DFT results

According to PBEsol on r2SCAN+rVV10 geometries, (Sc, Cl) co-doped rutile TiO2 with 1 Sc replacing Ti and 1 Cl replacing O in 16 formula units (lowest-energy configuration in the search, zero-stress geometry, symmetry Cm, a ≤ b along the parent rutile axes) (remark: not checked against measurements; the rutile cell can't hold a distortion that may lower it) has an average oxygen Born charge along a of -2.86 e, a mean oxygen dynamical effective charge along the b axis of -2.86 e, an average c-axis Born charge of oxygen of -3.58 e, an average chlorine Born charge along a of -1.29 e, a mean chlorine dynamical effective charge along the b axis of -1.29 e and an average c-axis Born charge of chlorine of -1.56 e.

According to PBEsol on r2SCAN+rVV10 geometries, a (100)-oriented anatase TiO2/SnO2 superlattice (2 and 1 cation planes in turn, stress-free, space group Imma, the ideal anatase cell's axes) (remark: not checked against measurements) has an average oxygen Born charge along a of -2.77 e, a mean oxygen dynamical effective charge along the b axis of -2.72 e and an average c-axis Born charge of oxygen of -2.56 e.